Crystal; System; Functional; Remark; Result
freestanding (112)-oriented tetragonal ZrO₂ (P42/nmc) thin film with a thickness of 8 cation layers; indexed on a 3.6 × 3.6 × 5.2 Å cell, with 1 NH3 taken up on each face per 37 Å² cell; r2SCAN+rVV10; "not checked against measurements; it may have no barrier to the lower form; sensitive to the arrangement of H; only metastable"; "absolute vacuum-level difference between the two surfaces 0.14 eV; ionization potential change ΔI compared with the bare slab (bulk valence band top to vacuum level, both faces averaged) 1.08 eV"
unsupported (001) nanosheet comprising 6 cationic layers of antipolar Pbca-HfO₂; indexed on a 10.0 × 5.2 × 5.0 Å cell, with 2 HF taken up on each face per 52 Å² cell; LDA on r2SCAN+rVV10 geometries; "not checked against measurements; sensitive to the arrangement of H"; absolute vacuum-level difference between the two surfaces 0.00 eV
a free-standing (100) film of 6 cation layers cut from monoclinic (P21/c) Hf0.5Zr0.5O2; Hf and Zr in alternate planes, with 2 HCl taken up on each face per 27 Å² cell; r2SCAN+rVV10; "not checked against measurements; sensitive to the arrangement of H"; "absolute vacuum-level difference between the two surfaces 0.00 eV; ionization potential change ΔI compared with the bare slab (bulk valence band top to vacuum level, both faces averaged) 0.80 eV"